DFT results

We ran r2SCAN+D3(BJ) on GaBNAs (space group Amm2, orthorhombic) and found that its density ρ is 4.315 g/cm^3, its nearest-neighbor distance averaged over all atoms is 1.674 Å, its cell length a is 3.315 Å, its b is 3.956 Å, its unit cell dimension c is 9.948 Å and its average Ga-site bond length (2 nearest neighbors) is 1.924 Å. We ran DFT-PBEsol on TaNbRu₄Pt₂ (space group I4/mmm, tetragonal) and found that its volume per atom is 15 Å^3/atom. When Mg2SnSe4 (space group I-42m) is calculated with PET-OMat-S (machine-learned potential) (remark: without LO-TO splitting), the top zone-centre optical mode is 263 1/cm. When Rb₂Pb₂S₃ (space group C2/m, monoclinic) is calculated with DFT-PBEsol, the bulk modulus B is 15 GPa. When BaGa₃Mg (space group I4mm, tetragonal) is calculated with DFT-HSE06, the volume per atom is 24 Å^3/atom. When PtNiAgAl₃ (space group P4mm, tetragonal) is calculated with v2-sregTM, the calculated energy band gap is 0.0 eV. When Rb₂TeBr₄I₂ (space group C2/m, monoclinic) is calculated with DFT-r2SCAN, the density ρ is 4.091 g/cm^3, the nearest-neighbor distance averaged over all atoms is 2.975 Å, the cell length a is 13.78 Å, the b is 7.829 Å, the unit cell dimension c is 7.987 Å and the cell angle beta (conventional cell) is 124.8 degrees. When PdAu (space group C2/m, monoclinic) is calculated with DFT-HSE06, the DOS within ~0.2 eV of E_F is 0.318 states/eV per atom and the ⟨v_F⟩ is 7.073 10⁵ m/s. We ran DFT-PBEsol on Pt2CuLi (space group Pmmm) (remark: without LO-TO splitting) and found that its top zone-centre optical mode is 444 1/cm. We ran DFT-PBEsol on Rb₃NaCuI₅ (space group Imm2, orthorhombic) and found that its m_h* (harmonic average over directions) is 1.009 m0 and its ω_max(Γ) of the simulation cell is 206.1 1/cm. When MoBr3 (space group C2/m) (on the lattice of MoCl3) is calculated with r2SCAN+rVV10, the ω_max(Γ) of the simulation cell is 324.1 1/cm and the largest single-site spin moment (m_max) is 1.740 Bohr magnetons. When Hg₃CdSe₂Te₂ (space group R3m, rhombohedral) is calculated with PBEsol+SOC (remark: doubtful: it includes the strain energy of another functional's geometry), the heat of formation is -0.2 eV/atom. We ran HSE06+D3(BJ) on Zr₆SeS₃ (space group Amm2, orthorhombic) and found that its calculated energy band gap is 0.0 eV. When TaIr₂Cu (space group Immm, orthorhombic) is calculated with DFT-PBEsol, the DOS within ~0.4 eV of E_F is 0.569 states/eV per atom. When Ba4N2FBr (space group R-3m) is calculated with DFT-PBEsol, the lowest ω_opt(Γ) (< 0 if imaginary) is 22.20 1/cm. We ran SCAN on Mg₃Hf₂ZrO₉ (space group Cmmm, orthorhombic) (remark: doubtful: it includes the strain energy of another functional's geometry) and found that its heat of formation is -3.0 eV/atom. When HfMoS₂Te₂ (space group P6̄m2, hexagonal) is calculated with r2SCAN+rVV10, the volume per atom is 24 Å^3/atom. When Al₅P₂As₃ (space group Cm, monoclinic) is calculated with DFT-PBEsol (remark: doubtful), the CBM effective mass is 0.31 m0. We ran DFT-r2SCAN on W₂SiGe₃ (space group C2, monoclinic) and found that its average W-site bond length (10 nearest neighbors) is 2.701 Å. When Ba2Sb2O5 (space group P21/c) is calculated with DFT-HSE06, the calculated energy band gap is 2.8 eV. When VRuO₄ (space group Cmmm, orthorhombic) (in the unit cell of TaRuO₄) is calculated with AM05 (remark: doubtful: the cell isn't fully relaxed), the magnetic moment per atom is 0.1 μB/atom. We ran MACE-MPA-0 (machine-learned potential) on W2GeSi3 (space group C2) and found that its bulk modulus B is 291 GPa. We ran HSE06+D3 on BaBi₂O₄ (space group R3̄m, rhombohedral) and found that its cell length a is 4.010 Å, its unit cell dimension c is 31.00 Å, its density ρ is 7.147 g/cm^3 and its nearest-neighbor distance averaged over all atoms is 2.188 Å. When Na₃LiTe₂ (space group P4̄m2, tetragonal) is calculated with DD-PBE0, the calculated smallest valence-to-conduction band gap at the same k-point is 3.504 eV.